{"compound": "scandium indium sulfide (ScInS3)", "space_group": "#141", "method": "DFT (r2SCAN)", "electronic permittivity by r2SCAN": 6.34}
{"compound": "In2Li2SiS6", "space_group": "#9", "method": "DFT (r2SCAN)", "electronic permittivity by r2SCAN": 4.79}
{"compound": "indium niobium oxide (InNbO4)", "space_group": "#12", "method": "DFT (r2SCAN)", "electronic permittivity by r2SCAN": 4.16}
{"compound": "GaAlTe3", "space_group": "Cc", "method": "DFT (r2SCAN)", "electronic permittivity by r2SCAN": 8.36}
{"compound": "YPO4", "space_group": "#14", "method": "DFT (r2SCAN)", "electronic permittivity by r2SCAN": 3.27}
{"compound": "spinel Mg2SiO4", "method": "DFT (r2SCAN)", "electronic permittivity by r2SCAN": 2.90}
{"compound": "copper magnesium indium telluride (CuMgInTe3)", "space_group": "#8", "method": "DFT (r2SCAN)", "electronic permittivity by r2SCAN": 8.51}
{"compound": "CdMg2TeSe2", "space_group": "#36", "method": "DFT (r2SCAN)", "electronic permittivity by r2SCAN": 5.16}
{"compound": "InGa2AlO6", "space_group": "C2/c", "method": "DFT (r2SCAN)", "electronic permittivity by r2SCAN": 3.65}
{"compound": "ordered Mg0.6Hg0.4Se", "space_group": "#119", "method": "DFT (r2SCAN)", "electronic permittivity by r2SCAN": 6.31}
{"compound": "lithium titanium sulfide (Li4TiS4)", "space_group": "#121", "method": "DFT (r2SCAN)", "electronic permittivity by r2SCAN": 3.91}
{"compound": "mercury indium oxide (HgIn2O4)", "space_group": "#227", "method": "DFT (r2SCAN)", "electronic permittivity by r2SCAN": 5.59}